Simulation summary

Calculations on Zn$_{2}$Cu$_{4}$Y$_{3}$ in No. 12 with GGA-PBEsol yield a density of states within about 0.2 eV of the Fermi level of 0.655 states/eV per atom, a shear modulus (Hill average) of 23.42 GPa, a Young's modulus (Hill average) of 64.33 GPa, a Poisson's ratio (Hill average) of 0.373, a longitudinal speed of sound in a polycrystal of 4.159 km/s and a transverse speed of sound in a polycrystal of 1.871 km/s.
With BEEF-vdW, we obtain for a neutral vacant rhodium site in RhMnAsO in No. 129 (supercell size: 32 atoms, reference: pure elements) (remark: doubtful: it includes the strain energy of another functional's geometry) a formation energy of 1.95 eV.
With GGA-PBEsol, we obtain for As substituting for Sn (site 1 of 3) in Ba2MgAg3Sn4 in C222 (1 in 12) a density of states within about 0.4 eV of the Fermi level of 0.415 states/eV per atom.
With GGA-PBEsol, we obtain for Ga substituting for Al (12-fold site) in HfFe4Al8 in I4/mmm (1 in 32) a lattice constant a of 8.491 Å, a lattice constant c of 4.919 Å, a mean distance from the doped site to its 12 nearest neighbours of 2.679 Å and a change in volume per atom of -0.049 %.
With DFT-LDA, we obtain for the (101) surface of Ag2Cu7 in I4/mmm (10.9 Å film) a density of states within about 0.2 eV of the Fermi level of 0.296 states/eV per atom.
With r²SCAN, we obtain for a (100)-oriented slab of Pd$_{2}$SrP$_{4}$ (~10 Å thick, indexed on the ordered crystal's axes, outermost P replaced by Sb) (remark: doubtful) a density of states within about 0.2 eV of the Fermi level of 0.159 states/eV per atom.
With r2SCAN+SOC, we obtain for a neutral vacant antimony site in PdLi$_{2}$Sb in No. 216 (cell size N$_{atoms}$ = 32) a density of states within about 0.4 eV of the Fermi level of 0.312 states/eV per atom.
Calculations on the (11-20) surface of VWTaC3 in P3m1 (6.1 Å film) with HISS+SOC yield a density of states within about 0.2 eV of the Fermi level of 0.238 states/eV per atom.
Calculations on a lithium-for-silver substitution (site 1 of 3) in Cu$_{4}$Ag$_{5}$ in No. 146 (1 in every 20 substituted) with r²SCAN yield a density of states within about 0.4 eV of the Fermi level of 0.273 states/eV per atom.
Calculations on the (10-10) surface of Y6AlSb2 in P-62m (14.1 Å film) with HSE yield a work function of 3.02 eV.
Calculations on a (100)-oriented slab of Rh$_{8}$Cr (~8 Å thick ({110} of the parent cubic lattice), outermost Rh replaced by Au) with DFT-LDA yield a net magnetic moment of 0.00 μB/atom.
Calculations on a neutral O vacancy (next to 1 In, 1 Ir and 1 Sc) in Sc2IrInO8 in Cmmm (24-atom cell) with HSE yield a density of states within about 0.4 eV of the Fermi level of 0.216 states/eV per atom.
With r²SCAN, we obtain for the (100) Bi$_{2}$AuSr surface in No. 129 (4.7 Å thick film) a surface energy of 0.41 J/m2.
Calculations on a neutral vacant rhodium site in In$_{3}$AuRh$_{2}$Y$_{3}$ in No. 157 (cell size N$_{atoms}$ = 27) with r²SCAN yield a mean outward shift of the defect site's first shell of neighbours of 0.041 Å and a largest shift of a host atom of 0.083 Å.
Calculations on AuNiPd$_{2}$ in No. 123 with r²SCAN (remark: doubtful: the average over energy may be far from the value at the Fermi level itself, and can even change the other way) yield a spin polarisation near the Fermi level of -62.17 %.
Calculations on the (11-20) surface of CsTlTe in P3m1 (9.9 Å film) with DFT-LDA yield an electron affinity of 2.35 eV.